Simulation summary

Ge5Si2C (No. 156) | MACE-MPA-0 (machine-learned potential) | formation energy: 0.30 eV per atom
Zn7S4Se3 (R3m), +2.4% biaxial strain in the (0001) plane | MACE-MPA-0 (machine-learned potential) | ΔE vs. the undeformed cell: 9.747 meV per atom | avg. in-plane stress (+ = tension): 2.884 GPa
Ti2VWMn4 (No. 166) | PET-OMat-S (machine-learned potential) | single-crystal elastic constant C44: 119.5 GPa | Poisson's ratio (Hill): 0.303 | polycrystalline longitudinal sound velocity: 6.141 km s⁻¹ | polycrystalline shear wave velocity: 3.264 km s⁻¹ | θD^el: 463.1 K
C15 HfNi2 (No. 227) | DFT-PBE | near-Fermi-level density of states (DOS, window half-width ≈ 0.2 eV): 0.633 states/eV per atom
TaNbV2O10 (No. 38), (001) biaxial strain, ε∥ = +3%, ε⊥ = 0 | PW91 | ΔE vs. the undeformed cell: 16.52 meV per atom | avg. in-plane stress (+ = tension): 5.267 GPa
LiLa4CuO8 (No. 65), +2.4% axial strain along [100] at fixed cross-section | DFT (LDA) | ΔE vs. the undeformed cell: 4.929 meV per atom | uniaxial stress σ (positive in tension): 5.511 GPa
Ni4Ag3In3 (No. 10) | DFT-PBE | formation energy: 0.05 eV per atom
MnFeNi6 (No. 123) | PET-OMat-S (machine-learned potential) (remark: without LO-TO splitting) | highest-frequency Γ mode without LO–TO splitting: 283 cm⁻¹